According to RPBE//r2SCAN+rVV10, the reaction S(g) → S(surface) on S-covered Cu(111) at a coverage of 1.5 S atoms/nm², starting from the clean surface (0.66 nm² cell) (remark: r2SCAN+rVV10 missed its lab check) has a mean reaction energy between zero coverage and this coverage of -3.83 eV. At the r²SCAN level, Al substituting for Si at the coincidence interface of C54 TiSi2(001) with Ru(0001) (substituting on the most compressed Si site, one solute atom per 0.79 nm², matched at 1:3 surface cells, rotated by 29.9°, Ru strained by 2% and 1.4%, with a the shortest axis and c the longest) (remark: not checked against measurements; an idealized interface, with no sites tried inside the Ru) shows a segregation energy from substitutional solution in the TiSi₂ bulk (negative when the solute is bound) of -0.27 eV. According to HSE, V_O defect in the interface region of a-ZrO₂ on a-Al₂O₃ (2.0 Å into the amorphous Al2O3 from interface 2, at a site bonded to 3 Al + 1 Zr) (remark: one site in one model; shallow levels aren't counted; includes a wider rearrangement of the stack; a lower structure may be missing) has a q(EF = E_VBM), a-ZrO₂ of 2 e and a q(EF = E_CBM), a-ZrO₂ of 0.00 e. At the r2SCAN+rVV10//rev-vdW-DF2 level, adsorbed CO on Si-terminated Mo₅Si₃(110) (remark: the same calculation in rev-vdW-DF2 missed its lab check on binding energies) shows a Gibbs adsorption energy within the harmonic approximation at 200 °C and 10 Pa of -0.56 eV, a Gibbs adsorption energy within the harmonic approximation at 300 °C and 10 Pa of -0.33 eV and a Gibbs adsorption energy within the harmonic approximation at 400 °C and 10 Pa of -0.11 eV. According to transition-state theory on ωB97M(2)//PBE0-D3(BJ), the gas-phase reaction BiH2(OH) → BiH + H2O (remark: not checked against measurements; the products need a change of spin) has a log10[k∞(200 °C)/s⁻¹] of -4.2, a log10[k∞(300 °C)/s⁻¹] of -1.1 and a log10[k∞(400 °C)/s⁻¹] of 1.1. According to r2SCAN+rVV10, an adsorbed Mo monomer on a pseudomorphic Nb double layer on W(110) (remark: this method missed its lab check on metal adatoms; the added element's arrangement is assumed) has an E_ads (vs. isolated atom, negative = bound) of -3.740 eV. At the ωB97M-V//ωB97X-D3(BJ) level, the gas-phase protolysis Rh(C2H4)2(acac) + HCOOH → Rh(C2H4)2(HCOO) + Hacac (Hacac: acetylacetone (enol), acac: acetylacetonate) (remark: this method missed its lab check on activation energies; the saddle lies below the separated products) shows an activation enthalpy at 298 K relative to the separated reactants on the singlet surface of -7.5 kJ/mol. According to r2SCAN+rVV10, HfCp2Me2 adsorbed on TiN(111), with a full layer of O in the places of the next N (coverage 1.08 per nm², intact) (remark: an idealized termination; a bond of the surface opens) has a minimum C-Ti distance between adsorbate C and surface Ti of 2.21 Å, a largest change in Hf-C bond length on adsorption of 0.165 Å and a largest change in C-H bond length on adsorption of -0.010 Å. At the r2SCAN+SOC level, Ca2Ni3Ge2 (Pmma) (r2SCAN structure, axes b < c < a) shows a ballistic-limit conductance per cross-sectional area, current crossing the (001) plane of 0.137 ×10¹⁵ S/m², a ballistic-limit conductance per cross-sectional area, current crossing the (100) plane of 0.361 ×10¹⁵ S/m², a ballistic-limit conductance per cross-sectional area, current crossing the (010) plane of 0.489 ×10¹⁵ S/m², a ballistic-limit conductance per cross-sectional area, current crossing the (110) plane of 0.481 ×10¹⁵ S/m², a ballistic-limit conductance per cross-sectional area, current crossing the (101) plane of 0.272 ×10¹⁵ S/m² and a ballistic-limit conductance per cross-sectional area, current crossing the (011) plane of 0.436 ×10¹⁵ S/m². According to LC-ωPBE-D3(BJ)/SMD//B3LYP-D4, the cleavage of the Ge-O bond in the Ge model cluster GeH(GeH₃)₂-OH by aqueous H₃PO₄ (3 further explicit waters, etchant at 1 mol/L, associative path) (remark: this method missed its lab check; no saddle was found, so a constrained structure stands in for it) has a first transition-state free energy referenced to the reactants at infinite separation (germanium–oxygen bond formation, 25 °C) of 44.8 kJ/mol and a G(TS2) − G(separated reactants) for the Ge–O bond-breaking step at 25 °C of 11.2 kJ/mol. At the ωB97M-V//ωB97X-D3(BJ) level, gaseous IrH2Cl2⁻ (anion of: dichlorodihydridoiridium) shows a GS spin multiplicity of 1. At the ωB97M-V//ωB97X-D3(BJ) level, electron-impact ion-pair formation from gas-phase Zn(OH) giving Zn⁺ + OH⁻ (remark: not checked against measurements) shows a reaction threshold energy from thermochemistry at 0 K of 9.47 eV. At the LDA level, P42/nmc tetragonal HfO₂ containing 12.5% titanium on the metal sites (clamped to the polar phase's (001) plane at 0% biaxial strain, in its own lowest orientation, one quasi-random Hf28Ti4O64 cell) (remark: the same calculation in r2SCAN+rVV10 missed its lab check; the tetragonal cell is distorted, and is tetragonal only on average) shows an orientationally averaged static dielectric constant, clamped cell of 35.7, a static permittivity normal to the film at fixed strain, with its fourfold axis in the film's plane of 44.7, a lowest principal static κ at fixed strain of 19.8, an intermediate principal value of the clamped static dielectric tensor of 42.5 and a maximum principal value of the clamped static dielectric tensor (constant strain) of 44.8. According to r2SCAN+rVV10, the reaction O-H* + Hf(NMe2)4 → O-Hf(NMe2)3* + HNMe2 (with further changes of bonds; Hf(NMe2)4 = tetrakis(dimethylamido)hafnium) on NH₂/OH/NH-terminated amorphous Si₂N₂O (1.7, 3.4 and 3.4 groups/nm², respectively) (1.18 nm² cell) (remark: one patch of a glass that a learned potential made; the slab has a lower form) has a H–N separation at the saddle point for the bond that forms of 1.04 Å, a Hf–O separation at the saddle point for the bond that forms of 2.85 Å, a dTS(O–H) of the bond cleaved in the reaction of 1.72 Å, a dTS(Hf–N) of the bond cleaved in the reaction of 2.35 Å, a lower limit on the imaginary-mode wavenumber at the TS of 38 cm^-1 and a zero-point vibrational energy (ZPVE) correction to the transition-state energy vs separated reactants of 0.35 eV. At the HSE06 on r2SCAN geometries level, an O atom (neighbours Ga at 1.86 Å (which has 4 O), Zn at 1.95 Å (4 O), In at 2.09 Å (3 O); 3.37 Å from the defect) at an O vacancy holding one H (charge 0; as H on metal; the missing O was bonded to 2 In and 1 Ga; nearest metals Ga at 1.6 Å, In at 2.3 Å, In at 3.2 Å, Ga at 3.3 Å and In at 3.6 Å) in amorphous InGaZnO4 of low density (4.75 g/cm³) (remark: not checked against measurements; a learned potential made the glass; this form is never the stable one in HSE06) shows a ¹⁷O isotropic hfcc of -111 MHz, a ¹⁷O hyperfine coupling Axx (smallest-magnitude principal value) of -98.0 MHz, a ¹⁷O hyperfine principal value (intermediate in magnitude) of -99.0 MHz and a largest-magnitude ¹⁷O A-tensor principal component of -137 MHz. At the HSE06 on r2SCAN geometries level, the 30° Shockley partial dislocation in BN (F-43m) (Burgers vector 1/6⟨112⟩, line along ⟨110⟩, glide plane (111), lowest core structure found, dipole array with cores 12 Å apart) (remark: not checked against measurements; the cell has little or no gap, so it may not be converged; an electronic state is unsure) shows a total energy per unit length of dislocation line, E_core + Eel + ESF, B/N core average of 1.552 eV/Å.